First-principles data

crystal, symmetry, case, method, remark, result, experimental value
Sb2SSeTe, "R3m, rhombohedral", "atomically thin sheet, 1L", DFT (LDA), doubtful, ionization potential 5.57 eV, -
GaAlPSb, "R3m, rhombohedral", -, DFT-PBEsol, -, lattice constant a 4.099 Å; lattice constant c 20.19 Å; density 4.230 g/cm³; mean distance to the nearest neighbour 2.444 Å; shortest distance between two atoms 2.363 Å, -
AgReO4 scheelite, -, -, HSEsol, -, computed band gap 3.91 eV, -
CuPt-ordered InGaAs2, "R3m, rhombohedral", "neutral gallium on the arsenic site (next to 1 Ga and 3 In), supercell of 28 atoms", DFT-PBEsol, doubtful, net spin moment of the cell 0.246 μB; largest spin moment on one atom 0.026 μB, -
YSc3InN5, Imm2, "(010) surface, 6.9 Å film", DFT-PBEsol, -, electron affinity 3.06 eV, -
BC2N, "P2221, orthorhombic", "(110) facet, t_film = 12.8 Å", DFT-PBE, -, ionization potential 5.50 eV, -
ScInGa2O6, Cm, -, RPBE, -, electron effective mass 0.30 m_e, -
In4GaP2As3, "R3m, rhombohedral", -, DFT-PBEsol, -, computed gap between filled and empty levels 0.000 eV, -
Pb4TeSSe2, "I4/mmm, tetragonal", -, revPBE, -, volume 31.5 Å³/atom, -
Cu3In2AlO6, C2/m, "(100) surface, 14.1 Å film", DFT-PBEsol, -, ionization potential 5.71 eV, -
IrCoPd2As2, "Pmn21, orthorhombic", -, PET-OMat-S (machine-learned potential), -, shear modulus (Hill average) 38.71 GPa; Young's modulus (Hill average) 107.5 GPa, -
SnTe, R-3m, "sheet, 1 layer", DFT (LDA), -, electron affinity 4.02 eV, "SnTe (cubic, Fm-3m): electron affinity = 4.5 eV (298 K)"
LuYOsAg, F-43m, "(110) surface, 7.2 Å film", DFT-PBEsol, -, mean distance to the nearest neighbour 2.876 Å; distance between the film's outermost nuclei 4.981 Å; shortest distance between two atoms 2.755 Å, -
SnGeSe2, "P21/m, monoclinic", "atomically thin sheet, 1L", DFT (LDA), -, electron affinity 4.26 eV, -
W3Mo2, "Fmmm, orthorhombic", "(010) facet, t_film = 8.9 Å", PET-OMat-S (machine-learned potential), -, surface energy 3.02 J/m2, -
W2SSe3, "C2/m, monoclinic", "atomically thin sheet, 2L", PBE+D3(BJ), -, cleavage energy 0.58 J/m2, -